First-principles data

Formula	Space group	Case	Theory	Remark	Defect formation energy [eV]
ZrTiS2Se2	P-3m1, no. 164	point defect V(S)^{0}, 24-atom supercell, elemental reference states	MACE-MPA-0 (machine-learned potential)	doubtful: it includes the strain energy of another functional's geometry	2.7
YSc4N5	R-3m, no. 166	point defect V(N)^{0} (site 2 of 3), 30-atom supercell, elemental reference states	SCAN	doubtful: it includes the strain energy of another functional's geometry	3.9
MoRu	P-6m2, no. 187	point defect V(Ru)^{0}, +1.2% biaxial (0001) strain, 36-atom supercell, Mo-rich conditions	PET-OMat-S (machine-learned potential)	-	2.7
BiSbTe3	R3m, no. 160	point defect Sb(Bi)^{0}, 35-atom supercell, elemental reference states	revTPSS	doubtful: it includes the strain energy of another functional's geometry	0.3
Mn2PtNi5	P4/mmm	neutral Ni vacancy (next to 4 Mn and 8 Ni), 32-atom cell, from the pure elements	MACE-MPA-0 (machine-learned potential)	-	1.7
Hf2Zr2CN2	R3m, no. 160	point defect Hf(i)^{0}, 28-atom supercell, elemental reference states	rSCAN	doubtful: it includes the strain energy of another functional's geometry	7.2
NiTeSe	P3m1, no. 156	point defect V(Se)^{0}, 27-atom supercell, elemental reference states	DFT-PBEsol	-	1.4
PbBi2TiO6	R3, no. 146	point defect V(Bi)^{0} (site 1 of 2), 30-atom supercell, elemental reference states	DFT-PBEsol	-	3.7
BaSrCl4	P4/mmm, no. 123	point defect V(Ba)^{0}, 24-atom supercell, elemental reference states	PBE+D3	doubtful: it includes the strain energy of another functional's geometry	10.5
GeSi5N8	Pm, no. 6	point defect V(N)^{0} (site 1 of 8), 28-atom supercell, elemental reference states	DFT-PBEsol	doubtful	5.4
La2O3	P-3m1, no. 164	point defect V(O)^{0} (4-fold site), -1% biaxial (0001) strain, 30-atom supercell, La-rich conditions	DFT-PBEsol	-	0.8
Hf2IrPtSi2	Pmc21	neutral Si-on-Ir antisite, 24-atom cell, from the pure elements	DFT (r2SCAN)	-	2.3
MoVS4	P-6m2, no. 187	point defect v(S)^{0} (next to 3 V), 24-atom supercell, elemental reference states	DFT (LDA)	doubtful: it includes the strain energy of another functional's geometry	2.2
Mo2SSe2Te	P3m1, no. 156	point defect Te(Mo)^{0} (next to 3 S and 3 Se), 24-atom supercell, elemental reference states	PBE+D3(BJ)	-	5.0
WMoSSe3	P3m1	neutral Mo vacancy, under -2% of biaxial strain in the (0001) plane, 24-atom cell, from the pure elements	DFT-PBEsol	doubtful: it includes the strain energy of another functional's geometry	4.9
MgZn2O3	P3m1, no. 156	point defect V(O)^{0} (site 6 of 6), 48-atom supercell, elemental reference states	MACE-MPA-0 (machine-learned potential)	-	4.9